Simulation summary

We ran PBEsol on PbGe4Si7 [Cm] (remark: without LO-TO splitting) and found that its highest optical phonon frequency at Γ is 477 1/cm.
We ran PET-OMAD-S (machine-learned potential) on HfTaN2 [C2/m] and found that its average volume per atom is 11 A^3/atom.
When tetragonal TaRuCoAl [P4mm] (+1.5% biaxial strain in the (001) plane, other dimensions held) is calculated with PET-OMAD-S (machine-learned potential), the lowest zone-center optical phonon frequency (negative if imaginary) is 137.6 1/cm.
When monoclinic Al$_{3}$PAs$_{2}$ [Cm] is calculated with PBEsol, the theoretical density is 3.276 g/cm^3, the mean NN distance is 2.409 Å, the unit cell dimension a is 6.875 Å, the lattice parameter b is 11.91 Å, the length of lattice vector c is 6.876 Å and the conventional unit-cell parameter β is 109.5 deg.